Zn6Sr5As8 in C2/m / r²SCAN / mass per unit volume: 5.30 g/cm^3 / ΔE vs. competing phases: 1 meV/atom / cohesive energy E_c: 3.06 eV/atom
Sc3BiTe2 in R-3m / r²SCAN / mass per unit volume: 6.32 g/cm^3 / ΔE vs. competing phases: 6 meV/atom / cohesive energy E_c: 4.33 eV/atom / electronic density of states at the Fermi level N(E_F): 0.45 per eV per atom